Simulation summary

According to HSE, NaCl-type BaS has a calculated smallest direct band-gap energy Eg,dir of 3.25 eV and a calculated band-gap energy (incl. SOC) of 3.07 eV. Measurements on it find a smallest direct gap of 3.94 eV (NaCl structure, 2 K, at X) and a band gap of 3.78 eV (rock salt, indirect).
At the HSE level, cubic Ge1 Pt1 Se1 (space group P213, no. 198) shows a calculated smallest direct band-gap energy Eg,dir of 1.56 eV, a calculated band-gap energy (incl. SOC) of 1.11 eV and a calculated minimum vertical band gap in the presence of SOC of 1.55 eV.
At the HSE level, monoclinic Fe1 Na3 O3 (space group Cc, no. 9) shows a calculated smallest direct band-gap energy Eg,dir of 3.74 eV.
At the HSE level, tetragonal As1 Ir1 O4 (space group I41md, no. 109) shows a calculated smallest direct band-gap energy Eg,dir of 0.61 eV, a calculated band-gap energy (incl. SOC) of 0.46 eV and a calculated minimum vertical band gap in the presence of SOC of 0.62 eV.